First-principles data

Task: estimate the harmonic transition-state theory on RPBE//rev-vdW-DF2 result for the reaction Rh(C2H4)2(acac)* + H* → Rh(C2H4)2* + Hacac* on Rh(111) precovered with 10.2 H per nm² (1.57 nm² cell, Hacac: acetylacetone (enol), acac: acetylacetonate) (remark: only an estimate, as no saddle converged; may be too fast, as any rise to the separated fragments isn't counted).
Answer: log10 of the forward rate constant in s⁻¹ (200 °C, per site at unit coverages) 6.9, log10 of the forward rate constant in s⁻¹ (300 °C, per site at unit coverages) 8.4 and log10 of the forward rate constant in s⁻¹ (400 °C, per site at unit coverages) 9.5

Task: estimate the harmonic transition-state theory on RPBE//rev-vdW-DF2 result for the reaction Ir(C2H4)2(Cp)* + O* → Ir(cyclo[CCHCHCHCH])(C2H4)2* + OH* on Ir(211) precovered with 7.7 O per nm² (1.82 nm² cell) (remark: the barrier may be too high, as the path starts above the reactants' lowest state; may be too fast, as any rise to the separated fragments isn't counted).
Answer: log10 of the forward rate constant in s⁻¹ (200 °C, per site at unit coverages) -0.4, log10 of the forward rate constant in s⁻¹ (300 °C, per site at unit coverages) 1.9 and log10 of the forward rate constant in s⁻¹ (400 °C, per site at unit coverages) 3.6

Task: estimate the harmonic transition-state theory on r²SCAN+rVV10//rev-vdW-DF2 result for the reaction Ru(cymene)(chd)* + O* → Ru(cyclo[C(CH(CH3)2)CHCHC(CH2)CHCH])(chd)* + OH* on Ru(0001) precovered with 7.5 O per nm² (1.59 nm² cell, chd: 1,3-cyclohexadiene, cymene: p-cymene) (remark: the same calculation in rev-vdW-DF2 missed its lab check on clean surfaces' barriers; includes a transfer of charge that depends on the cell, and is probably overstated; may be too fast, as any rise to the separated fragments isn't counted).
Answer: log10 of the forward rate constant in s⁻¹ (200 °C, per site at unit coverages) -0.8, log10 of the forward rate constant in s⁻¹ (300 °C, per site at unit coverages) 1.5 and log10 of the forward rate constant in s⁻¹ (400 °C, per site at unit coverages) 3.1

Task: estimate the harmonic transition-state theory on r²SCAN+rVV10//rev-vdW-DF2 result for the dissociation of adsorbed SiH4 into adsorbed SiH3 and H on Cl-precovered Mo(321) (7.2 Cl atoms per nm²) (supercell area of 1.11 nm²) (remark: the same calculation in rev-vdW-DF2 missed its lab check on clean surfaces' barriers; an adsorbed state may be short-lived; it may split as it lands).
Answer: log10 of the forward rate constant in s⁻¹ (200 °C) 13.0, log10 of the forward rate constant in s⁻¹ (300 °C) 13.1 and log10 of the forward rate constant in s⁻¹ (400 °C) 13.1

Task: estimate the harmonic transition-state theory on optB88-vdW//rev-vdW-DF2 result for the reaction Ni(EtCp)2* → Ni(cyclo[C(CHCH3)CHCHCHCH])(EtCp)* + H* on Al/Ni-terminated NiAl(110) precovered with 1.8 CH3CH(CH2)CH3 per nm² (supercell area of 1.64 nm²) (remark: the same calculation in rev-vdW-DF2 missed its lab check on clean surfaces' barriers; may be too fast, as any rise to the separated fragments isn't counted).
Answer: log10 of the forward rate constant in s⁻¹ (200 °C) 6.1, log10 of the forward rate constant in s⁻¹ (300 °C) 7.4 and log10 of the forward rate constant in s⁻¹ (400 °C) 8.3